Computed values

AlB2-type TaB2 in P6/mmm, compare: mixture by PBEsol against the same mixture relaxed again => energy in PBEsol above the mixture of its competing phases 33 meV per atom
NbCuSe2 in Pnnm, compare: mixture by PBEsol against the same mixture relaxed again => energy in PBEsol above the mixture of its competing phases 44 meV per atom
NiLiN in Pmc21, compare: mixture by PBEsol against the same mixture => energy in PBEsol above the mixture of its competing phases 138 meV per atom
Sc4Ti15WN20 in P4/m, compare: mixture by PBEsol against the same mixture relaxed again => energy in PBEsol above the mixture of its competing phases 33 meV per atom
Y3Si2 in R-3, compare: mixture by PBEsol against the same mixture relaxed again => energy in PBEsol above the mixture of its competing phases 65 meV per atom
ScInTe2 in R-3m, compare: mixture by PBEsol against the same mixture relaxed again => energy in PBEsol above the mixture of its competing phases 6 meV per atom
Sr7PtSn8O24 in P4mm, compare: mixture by PBEsol against the same mixture relaxed again => energy in PBEsol above the mixture of its competing phases 60 meV per atom
Al3CrC3 in P63/mmc, compare: mixture by PBEsol against the same mixture relaxed again => energy in PBEsol above the mixture of its competing phases 98 meV per atom
Sc2NiGe6 in Cmmm, compare: mixture by PBEsol against the same mixture relaxed again => energy in PBEsol above the mixture of its competing phases -23 meV per atom
nickel triphosphide in Im-3, compare: mixture by PBEsol against the same mixture => energy in PBEsol above the mixture of its competing phases -41 meV per atom
Mg2Sc in P-3m1, compare: mixture by PBEsol against the same mixture => energy in PBEsol above the mixture of its competing phases 31 meV per atom
Ta3Zn2BiO12 in P-421m, compare: mixture by PBEsol against the same mixture relaxed again => energy in PBEsol above the mixture of its competing phases 49 meV per atom